DFT results

Q: What does BEEF-vdW give for substitutional Sn on the As site (Sn_As) (site 2 of 4) in Ga6AlAs4Sb3 [P1] (site fraction 1/8)?
A: The theoretical highest occupied to lowest unoccupied eigenvalue gap is 0.000 eV.

Q: What does HSE06 give for substitutional Mn on the Ta site (Mn_Ta) in B-Ta2O5 (site fraction 1/8)?
A: The theoretical highest occupied to lowest unoccupied eigenvalue gap is 1.857 eV, the net μ_spin per cell is 2 Bohr magnetons and the highest spin moment of any atom is 2.583 Bohr magnetons.

Task: estimate the HSE06 result for the neutral F vacancy (V_F) in SrCuF4 [I4/mcm] (24 atoms per supercell).
Answer: theoretical highest occupied to lowest unoccupied eigenvalue gap 1.733 eV, net μ_spin per cell 3 Bohr magnetons and highest spin moment of any atom 0.826 Bohr magnetons

Task: estimate the BEEF-vdW result for Mo substituting for Se in trigonal Se [P3121] (3.7% Mo) (remark: doubtful: the moment doesn't fit the electron count, so bands are partly filled on this k-mesh).
Answer: theoretical highest occupied to lowest unoccupied eigenvalue gap 0.000 eV

Task: estimate the HSE06 result for Hg5ZnSeTe5 [P1].
Answer: theoretical highest occupied to lowest unoccupied eigenvalue gap 0.047 eV

Q: What does r²SCAN give for Ag2HgSnS2Te2 [C2]?
A: The theoretical highest occupied to lowest unoccupied eigenvalue gap is 0.143 eV.

Q: What does LDA give for substitutional Bi on the Te site (Bi_Te) (site 2 of 4) in Cd7Se3Te4 [R3m] (site fraction 1/12) (remark: doubtful: the moment doesn't fit the electron count, so bands are partly filled on this k-mesh)?
A: The theoretical highest occupied to lowest unoccupied eigenvalue gap is 0.000 eV.

Q: What does HSE06 give for substitutional Sb on the Hg site (Sb_Hg) in Mg2CdHgSe4 [P1] (site fraction 1/4)?
A: The theoretical highest occupied to lowest unoccupied eigenvalue gap is 0.984 eV, the net μ_spin per cell is 1 Bohr magnetons and the highest spin moment of any atom is 0.492 Bohr magnetons.

Task: estimate the N12 result for Ga7AlN5P3 [Pm].
Answer: theoretical highest occupied to lowest unoccupied eigenvalue gap 0.000 eV

Q: What does evGW@r2SCAN give for substitutional Bi on the Sn site (Bi_Sn) in SnS2 [I-42d] (site fraction 1/10)?
A: The theoretical highest occupied to lowest unoccupied eigenvalue gap is 1.552 eV.

Task: estimate the GGA-PBEsol result for Ge5Si [P2/m].
Answer: theoretical highest occupied to lowest unoccupied eigenvalue gap 0.144 eV

Task: estimate the HSE06 result for Tl substituting for Hg in stannite Cu2HgGeTe4 [I-42m] (1 in 4).
Answer: theoretical highest occupied to lowest unoccupied eigenvalue gap 0.000 eV